Calculated properties

When AlVC2 (space group P63mc) is calculated with DFT-PBEsol, the conduction-band effective mass is 0.62 m₀.
We ran DFT (LDA) on an atomically thin sheet of 2H-tin(IV) sulfide (N = 3 layers) and found that its conduction-band effective mass is 0.37 m₀.